Simulation summary

When α-O₅V₂ (100) in Pmmn, No. 59 (5.3 Å thick film) is calculated with r2SCAN+D3(BJ), the VBM depth below vacuum is 8.6 eV.

We ran PBEsol on tetragonal Co₃Ta (100) in I4/mmm, No. 139 (3.6 Å thick film) and found that its E_surf is 3.1 J m-2.

We ran r²SCAN on Cd substituting for In (Cd_In) (site 1 of 5) in trigonal AlAs₂In₅N₄ in P3m1, No. 156 (1 out of 15) and found that its energy of substitution is 0.0 eV.

When rhombohedral ordered ZnS₀.₅Te₀.₅ (112̄0) in R3m, No. 160 (4.0 Å thick film) is calculated with PBEsol, the VBM depth below vacuum is 5.7 eV.

We ran N12-SX on La2CoNiO6 in R-3 (remark: doubtful) and found that its calculated maximum bandgap in the neighbourhood of the Fermi energy is 1.248 eV.

When a neutral vacant Ru site (Va_Ru) in hexagonal RuSb₃Zr₅ in P6₃/mcm, No. 193 (simulation box of 36 atoms) is calculated with r²SCAN, the average outward displacement of the defect's nearest neighbors is 0.058 angstrom and the maximum atomic displacement in the host lattice is 0.169 angstrom.

We ran r²SCAN on perovskite O₃RuY (100) (11.6 Å thick film) and found that its VBM depth below vacuum is 4.3 eV.

We ran TM on tetragonal CoPPd (100) in P4/nmm, No. 129 (3.6 Å thick film) (remark: doubtful) and found that its electronic density of states near the Fermi level (within about 0.2 eV) is 0.714 states/eV per atom.

When a neutral vacant Ta site (Va_Ta) in cubic N₄Ta₂Zn in Fd3̄m, No. 227 (28-atom supercell, referenced to the pure elements) is calculated with PBEsol (remark: doubtful), the formation energy E_f is 11.1 eV.

When a neutral Ge-on-As antisite defect (Ge_As) (5-fold site) in tetragonal As₃Cu₄GeSr₂ in P4̄m2, No. 115 (simulation box of 30 atoms) is calculated with r2SCAN+SOC, the electronic density of states near the Fermi level (within about 0.4 eV) is 0.315 states/eV per atom.

We ran PET-OMat-S (machine-learned potential) on tetragonal Br₂Cl₄Cs₂S in I4/mmm, No. 139 and found that its lowest optical phonon frequency at Γ (imaginary shown as negative) is 36.16 cm⁻¹.

When trigonal Co₃HfZr₂ in P3̄m1, No. 164 is calculated with HSE06 (remark: doubtful), the magnetic moment is 0.5 Bohr magnetons per atom.

When trigonal CoCu₄Ni (112̄0) in P3m1, No. 156 (5.0 Å thick film) is calculated with HSE06, the calculated bandgap is 0.0 eV.

When O substituting for C (O_C) (site 4 of 6) in trigonal AlC₃Ta₂Ti₂ in P3m1, No. 156 (doped with 16.7% oxygen) is calculated with r²SCAN, the electronic density of states near the Fermi level (within about 0.4 eV) is 0.331 states/eV per atom.

We ran r2SCAN+SOC on rhombohedral AuCu₂Y₄Zn in R3̄m, No. 166 and found that its calculated bandgap is 0.0 eV.

When tetragonal HgNa₂Se₄Sn (100) in I4̄, No. 82 (10.1 Å thick film) is calculated with HSE06, the calculated smallest direct gap is 2.562 eV.

When orthorhombic Mo₂Ta₂W (010) in Fmm2, No. 42 (6.8 Å thick film) is calculated with r2SCAN+SOC, the electronic density of states near the Fermi level (within about 0.2 eV) is 0.931 states/eV per atom.

We ran r2SCAN+rVV10 on Ni substituting for Ge in ZrGeO4 in I41/a (1 in 4) and found that its energy of substitution is 4.9 eV.

When monoclinic Al₂SSeTe in Cc, No. 9 is calculated with PET-OMAD-S+D3(BJ) (machine-learned potential), the volume per atom is 25 Å^3/atom.

We ran PBEsol+SOC on Fe5PtPdNi3 in P4mm and found that its magnetic moment is 1.6 Bohr magnetons per atom.

When orthorhombic Ir₂SbY₅ in Fmmm, No. 69 is calculated with PBEsol, the electronic density of states near the Fermi level (within about 0.4 eV) is 0.861 states/eV per atom.

When the (10-10) surface of CrRhAs in P-62m (5.5 Å film) is calculated with AM05 (remark: not the ground state; doubtful: it includes the strain energy of another functional's geometry), the E_surf is 1.7 J m-2.

We ran LDA on Sn substituting for Al in CoNiCuAl in F-43m (1 in 8) (remark: doubtful: it includes the strain energy of another functional's geometry) and found that its energy of substitution is 1.0 eV.

When tetragonal Cu₈Si (100) in I4/mmm, No. 139 (15.0 Å thick film) is calculated with PBEsol, the workfunction is 4.4 eV.